Within HSE06, the (v_Ga + Te_P) complex in cubic gallium phosphide (charge -1, spin 1/2, about Cs symmetry, nucleus: Ga with 4 P at 2.35 to 2.38 Å, 2.35 Å from the atom with the most spin, mean of 2 alike) (remark: the isotropic part lacks core polarization) is found to have a Fermi contact term for ⁶⁹Ga of -51.3 MHz and an anisotropic part (A∥ − a_iso)/2 of the ⁶⁹Ga hyperfine interaction of 2.65 MHz.

Within DD-PBE0 on HSE06 geometries, the (Be_i + Mn_Ga) complex in wurtzite gallium nitride (charge +1, spin 5/2, about Cs symmetry, nucleus: Ga with 4 N at 1.91 to 1.97 Å, 3.21 Å from the atom with the most spin) (remark: the isotropic part lacks core polarization) is found to have a Fermi contact term for ⁶⁹Ga of 13.7 MHz and an anisotropic part (A∥ − a_iso)/2 of the ⁶⁹Ga hyperfine interaction of 0.95 MHz.

Within PBEsol on HSE06 geometries, the (Be_Ga + As_Ga) complex in ZB gallium arsenide (charge 0, spin 1/2, about Cs symmetry, nucleus: Ga with 4 As at 2.45 to 2.46 Å, 6.13 Å from the atom with the most spin) (remark: the isotropic part lacks core polarization) is found to have a Fermi contact term for ⁶⁹Ga of 52.6 MHz and an anisotropic part (A∥ − a_iso)/2 of the ⁶⁹Ga hyperfine interaction of 1.42 MHz.

Within PBEsol on HSE06 geometries, Li on Zn's site next to interstitial F in InGaZnO4 [P2/m] (Ga and Zn ordered in rows, charge +1, spin 3/2, about C1 symmetry, nucleus: Ga with 5 O at 1.85 to 2.07 Å, 4.31 Å from the atom with the most spin) (remark: the isotropic part lacks core polarization) is found to have a Fermi contact term for ⁶⁹Ga of -25.8 MHz and an anisotropic part (A∥ − a_iso)/2 of the ⁶⁹Ga hyperfine interaction of -0.35 MHz.